Calculated properties

| crystal | case | method | remark | net Rh growth per cycle (300 °C) [atoms/nm²] |
|---|---|---|---|---|
| thermal ALD of rhodium on Rh(111) with [RhCl(PF3)2]2 as the precursor and HCHO as the co-reactant | doses: 10 Pa for 2 s then 100 Pa for 10 s, with 5 s purges | a mean-field microkinetic model on rev-vdW-DF2 (worse than guessing on published processes) | this model missed its lab check; self-limited growth, with solid Rh2P favoured | 6.5 |